DFT results

formula	system	method	remark	Arrhenius activation energy of the gaseous product's desorption step, 250 °C [eV]	decadic logarithm of the rate constant for release of the gaseous product from the surface in s⁻¹ at 250 °C
methylated amorphous SiO2 with 2.8 × 10¹⁴ Si-CH3/cm² and 1.4 × 10¹⁴ OH/cm² (SiOCH model)	reaction OH* + nPrCOOH → C4H7O2* + H2O (nPrCOOH = butanoic acid), lateral cell area 1.45 nm², under 10 Pa of gas	transition-state theory on HSE06-D3(BJ)//r2SCAN+rVV10	not checked against measurements; one patch of a glass that a learned potential made; the slab may have a lower form	0.29	11.9